Computed values

[r2SCAN meta-GGA] tetragonal BaRh4Sn6 (I-42m): n(Ba 5p) per atom summed over filled states = 5.9, mean energy of the filled barium 5p states measured from the Fermi level = -13.49 eV, n(Rh 4d) per atom summed over filled states = 8.5, mean energy of the filled rhodium 4d states measured from the Fermi level = -2.82 eV, n(Sn 5s) per atom summed over filled states = 1.5, mean energy of the filled tin 5s states measured from the Fermi level = -7.74 eV